Simulation summary

According to PBEsol ΔSCF on r2SCAN+rVV10 geometries, a surface Al atom (bonded to 9 Al, and to O of the adsorbate; level with the adsorbate-free surface's top heavy atom) beside reacted W(CO)6 (split into C6O5W (on Al) and O (on Al)) on bare Al(111) surface (coverage 0.91 per nm²) (remark: its lab check passed, but had no case like this; other products may be lower) has a binding energy of the Al 2p3/2 photoemission line (zero at the Fermi level, calibrated using one measured line) of 73.08 eV and a ΔBE(Al 2p3/2) vs. the substrate peak of 0.44 eV.
According to PBEsol ΔSCF on r2SCAN+rVV10 geometries, a surface Al atom (bonded to 5 O; 2.4 Å below the adsorbate-free surface's top heavy atom) beside intact adsorbed acetic acid on pristine surface of amorphous Al₂O₃ (coverage 0.90 per nm²) (remark: one small patch, and a learned potential made the glass; its calibration, in a metal, may not carry over; at best metastable, as a reacted form is lower) has an Al 2p3/2 BE (vs. E_vac of the adsorbate-free surface, one-point calibration to experiment) of 79.95 eV.